At the rev-vdW-DF2 level, neutral antisite gallium on the selenium sublattice (site 2 of 4) in In3GaSe4 [P3m1] (32-atom supercell) (remark: doubtful: the moment doesn't fit the electron count, so bands are partly filled on this k-mesh) shows a calculated HOMO-LUMO energy gap ΔEHL of 0.000 eV.

At the LDA level, Zn2BVAs4 [I-4] shows a calculated HOMO-LUMO energy gap ΔEHL of 0.000 eV.

According to LDA, Ni substituting for Cu in delafossite CuInO2 [R-3m] (1 in 7) has a calculated HOMO-LUMO energy gap ΔEHL of 0.000 eV.

According to optB88-vdW, As2Te3 [C2/m] (remark: doubtful) has a calculated HOMO-LUMO energy gap ΔEHL of 0.401 eV.

According to HSE06@PBE, a neutral Al vacancy in LiAlS2 [R3m] (28-atom cell) has a calculated HOMO-LUMO energy gap ΔEHL of 1.481 eV, a net spin magnetization integrated over the cell of 1 μ_B and a largest atomic spin magnetic moment of 0.256 μ_B.

At the HSE06 level, Pb substituting for Ga (next to 4 N) in GaAlNP [P3m1] (12.5% Pb) (remark: doubtful: the moment doesn't fit the electron count, so bands are partly filled on this k-mesh) shows a calculated HOMO-LUMO energy gap ΔEHL of 0.000 eV, a net spin magnetization integrated over the cell of 0.500 μ_B and a largest atomic spin magnetic moment of 0.145 μ_B.

At the PW91 level, bismuth substituting for sulfur (next to 2 Pb and 4 Sn) in Pb3SnS4 [P4/mmm] (Bi doping level: 25%) shows a calculated HOMO-LUMO energy gap ΔEHL of 0.000 eV.

According to LAK, neutral antisite platinum on the silicon sublattice in HfPtSi [Pnma] (24-atom supercell) has a calculated HOMO-LUMO energy gap ΔEHL of 0.000 eV.

According to PBE, tin substituting for aluminum in In2AlAs3 [P3m1] (1 of 4 replaced) has a calculated HOMO-LUMO energy gap ΔEHL of 0.000 eV.

According to HSE06, antimony substituting for selenium in chalcopyrite AgGaSe2 [I-42d] (Sb doping level: 25%) (remark: doubtful: the step to a band edge, which was taken from another method's bands, may not hold here) has a calculated HOMO-LUMO energy gap ΔEHL of 0.000 eV.

At the LDA level, a neutral tellurium interstitial in SnBiSbTe4 [R3m] (28-atom supercell) shows a calculated HOMO-LUMO energy gap ΔEHL of 0.000 eV.

At the LDA level, Bi6TeSe5 [P3m1] shows a calculated HOMO-LUMO energy gap ΔEHL of 0.000 eV.

According to r2SCAN, a neutral lithium-site vacancy (11-fold site) in Li3Bi [P63/mmc] (24-atom supercell) has a calculated HOMO-LUMO energy gap ΔEHL of 0.000 eV.

According to PBE, HfWO5 [Pmma] has a calculated HOMO-LUMO energy gap ΔEHL of 0.139 eV.

According to LDA, neutral antisite aluminum on the antimony sublattice (site 2 of 2) in Al5P3Sb2 [R3m] (40-atom supercell) has a calculated HOMO-LUMO energy gap ΔEHL of 0.000 eV.

At the r2SCAN0 level, germanium substituting for arsenic (site 2 of 5) in Al6As5Sb [P3m1] (Ge doping level: 5%) shows a calculated HOMO-LUMO energy gap ΔEHL of 0.000 eV.

According to HSE06@PBE, P substituting for O (site 1 of 2) in GaAlO3 [R32] (1 in 24) has a calculated HOMO-LUMO energy gap ΔEHL of 1.851 eV, a net spin magnetization integrated over the cell of 1 μ_B and a largest atomic spin magnetic moment of 0.279 μ_B.

According to revPBE, a neutral Si interstitial in SiSn [P3m1] (24-atom cell) has a calculated HOMO-LUMO energy gap ΔEHL of 0.000 eV.

At the PBE level, germanium substituting for arsenic (site 2 of 2) in In6PAs4Sb [R3] (1 of 8 replaced) shows a calculated HOMO-LUMO energy gap ΔEHL of 0.000 eV.

At the LDA (VWN) level, GeBiSb3Te7 [P3m1] shows a calculated HOMO-LUMO energy gap ΔEHL of 0.160 eV.

According to PBEsol, silicon substituting for arsenic in In3P2As [Imm2] (Si doping level: 11.1%) has a calculated HOMO-LUMO energy gap ΔEHL of 0.000 eV.

At the LDA level, gallium substituting for zinc (site 1 of 3) in Mg2CdZn3O6 [P3m1] (Ga doping level: 16.7%) shows a calculated HOMO-LUMO energy gap ΔEHL of 0.000 eV.

According to GFN1-xTB (tight binding), Zr3PtS8 [R-3m] has a calculated HOMO-LUMO energy gap ΔEHL of 0.109 eV.

At the LDA+U level, Ni substituting for B in K3B2Ta3O12 [P-62m] (1 in 4) shows a calculated HOMO-LUMO energy gap ΔEHL of 0.000 eV.